When the transition state of the gas-phase protolysis Ti(N(CH3)2)3Cp + HCOOH → Ti(N(CH3)2)2(HCOO)Cp + HN(CH3)2 (step 2 of 2 along the singlet reaction coordinate) is calculated with ωB97X-D3(BJ), the H–N distance (bond formed in the reaction) is 1.05 Å and the MBO(H–N) for the bond formed during the reaction is 0.81. When the product complex of the gas-phase protolysis Ti(N(CH3)2)3Cp + N2H4 → Ti(N(CH3)2)2(NH2NH)Cp + HN(CH3)2 (singlet) is calculated with ωB97X-D3(BJ), the H–N distance (bond formed in the reaction) is 1.02 Å and the MBO(H–N) for the bond formed during the reaction is 0.94. We ran ωB97X-D3(BJ) on the reactant complex of the gas-phase protolysis SiH(N(CH3)2)3 + HCOOH → SiH(N(CH3)2)2(OCHO) + HN(CH3)2 (singlet state) and found that its H–N distance (bond formed in the reaction) is 1.74 Å and its MBO(H–N) for the bond formed during the reaction is 0.10. When the reactant complex of the gas-phase reaction Mo((CH3)3CN)2(N(CH3)2)2 + SiH3OH → Mo((CH3)3CN)2(N(CH3)2)(OSiH3) + HN(CH3)2 (singlet; second reactant: a molecular model of a lone silanol, in its smallest model; surface modeled: silica) is calculated with ωB97X-D3(BJ), the H–N distance (bond formed in the reaction) is 1.83 Å and the MBO(H–N) for the bond formed during the reaction is 0.06. When the reactant complex of the gas-phase protolysis Mo((CH3)3CN)2(N(CH3)2)2 + H2O2 → Mo((CH3)3CN)2(N(CH3)2)(OOH) + HN(CH3)2 (singlet state) is calculated with ωB97X-D3(BJ), the H–N distance (bond formed in the reaction) is 1.85 Å and the MBO(H–N) for the bond formed during the reaction is 0.05.